LAK on r2SCAN geometries gives an O atom (bonded to 1 In, 1 Ga and 1 Zn; to 2 In, 1 Ga and 1 Zn without the defect; 2.93 Å from the defect) at an O vacancy holding one H (charge -1; as H on metal; the missing O was bonded to 2 In and 2 Zn; nearest metals In at 1.5 Å, In at 2.1 Å, Zn at 2.5 Å, Zn at 2.6 Å and Ga at 3.9 Å) in low-density a-InGaZnO4 (ρ = 5.24 g/cm³) (remark: such values missed their lab check; a learned potential made the glass; metals trap two of the electrons, and in HSE06 such forms are almost never as stable as charge +1) a quadrupole coupling C_Q of ¹⁷O of 3.28 MHz. r2SCAN with semicore states predicts that an O atom (bonded to 4 In at 2.06 to 2.45 Å) (the lower in coupling of 2 such) in glassy In2O3 (defect-free quenched configuration #2) (remark: such values missed their lab check; a learned potential made the glass) has a quadrupole coupling C_Q of ¹⁷O of 1.32 MHz. r²SCAN predicts that an O atom (bonded to 1 Ga and 2 Zn; 1.92 Å from the defect) at an O vacancy (charge +2; the missing O was bonded to 1 Ga and 3 Zn; nearest metals Zn at 2.1 Å, Zn at 2.4 Å, Ga at 2.5 Å, Ga at 2.9 Å and Zn at 3.2 Å) in amorphous oxide with a metal composition of In:Ga:Zn = 1:3:6 (remark: such values missed their lab check; a learned potential made the glass; the structure isn't a minimum in HSE06; includes a lasting rearrangement of the glass) has a quadrupole coupling C_Q of ¹⁷O of 5.08 MHz and a field-gradient asymmetry η of 0.41. LAK on r2SCAN geometries gives an O atom (bonded to 2 In and 1 Zn at 1.96 to 2.07 Å) in amorphous oxide with a metal composition of In:Ga:Zn = 4:1:1 (defect-free quenched configuration #2) (remark: such values missed their lab check; a learned potential made the glass) a quadrupole coupling C_Q of ¹⁷O of 5.02 MHz. LAK on r2SCAN geometries gives an O atom (bonded to 1 Ga and 3 Zn at 1.83 to 2.06 Å) in amorphous Ga-Zn-O with Ga:Zn = 1:5 (defect-free quenched configuration #2) (remark: such values missed their lab check; a learned potential made the glass) a quadrupole coupling C_Q of ¹⁷O of -2.71 MHz. HSE06 on r2SCAN geometries predicts that an O atom (bonded to 1 In, 1 Ga and 2 Zn; 2.69 Å from the defect) at interstitial H (charge +1; as a hydroxyl; nearest metals Zn at 2.4 Å, In at 2.5 Å, Ga at 2.5 Å, Ga at 2.5 Å and Zn at 2.6 Å) in amorphous oxide with a metal composition of In:Ga:Zn = 2:1:2 (remark: such values missed their lab check; a learned potential made the glass) has a quadrupole coupling C_Q of ¹⁷O of -1.87 MHz. HSE06 on r2SCAN geometries gives an O atom (neighbours In at 2.08 Å (which has 5 O), In at 2.17 Å (5 O), In at 2.20 Å (6 O), In at 2.43 Å (6 O); 2.42 Å from the defect) at interstitial H (charge -1; as H on metal; nearest metals In at 1.8 Å, In at 1.9 Å, Ga at 2.8 Å, Ga at 3.0 Å and Ga at 3.7 Å) in amorphous In-Ga-O with In:Ga = 3:1 (remark: such values missed their lab check; a learned potential made the glass; usually not the lowest form at this charge) a quadrupole coupling C_Q of ¹⁷O of 3.09 MHz and a field-gradient asymmetry η of 0.67. r²SCAN predicts that an O atom (bonded to 3 In and 1 Zn; 3.47 Å from the defect) at interstitial H (charge -1; as a hydroxyl; nearest metals Zn at 2.5 Å, Ga at 2.6 Å, Zn at 2.6 Å, Zn at 2.6 Å and In at 2.7 Å) in amorphous oxide with a metal composition of In:Ga:Zn = 3:1:2 (remark: such values missed their lab check; a learned potential made the glass; it may ionize in a larger cell; metals trap two of the electrons, and in HSE06 such forms are almost never as stable as charge +1; includes a lasting rearrangement of the glass) has a quadrupole coupling C_Q of ¹⁷O of -3.09 MHz and a field-gradient asymmetry η of 0.62. r²SCAN predicts that an O atom (bonded to 1 Ga and 2 Zn; 2.76 Å from the defect) at interstitial H (charge -1; as H on metal; nearest metals Ga at 1.6 Å, Zn at 2.1 Å, Ga at 2.6 Å, Zn at 2.7 Å and Ga at 3.1 Å) in amorphous In-Ga-Zn oxide (In:Ga:Zn = 1:1:2) (remark: such values missed their lab check; a learned potential made the glass; usually not the lowest form at this charge) has a quadrupole coupling C_Q of ¹⁷O of 4.42 MHz and a field-gradient asymmetry η of 0.40. HSE06 on r2SCAN geometries gives an O atom (bonded to 2 Ga and 1 Zn; 3.44 Å from the defect) at interstitial H (charge +1; as a hydroxyl; nearest metals Ga at 2.4 Å, Ga at 2.4 Å, Ga at 2.9 Å, Ga at 3.1 Å and Ga at 3.7 Å) in amorphous Ga-Zn-O with Ga:Zn = 1:1 (remark: such values missed their lab check; a learned potential made the glass) a quadrupole coupling C_Q of ¹⁷O of 5.51 MHz. HSE06 on r2SCAN geometries predicts that an O atom (bonded to 4 In; 2.60 Å from the defect) at interstitial H (charge +1; as a hydroxyl; nearest metals In at 2.7 Å, In at 2.7 Å, In at 2.8 Å, In at 2.8 Å and In at 2.9 Å) in amorphous oxide with a metal composition of In:Ga:Zn = 10:1:1 (remark: such values missed their lab check; a learned potential made the glass) has a quadrupole coupling C_Q of ¹⁷O of -1.77 MHz. r2SCAN with semicore states predicts that an O atom (bonded to 2 In and 2 Ga at 1.95 to 2.28 Å) in amorphous In-Ga oxide (In:Ga = 1:2) (defect-free, quenched sample 2) (remark: such values missed their lab check; a learned potential made the glass) has a quadrupole coupling C_Q of ¹⁷O of -1.51 MHz.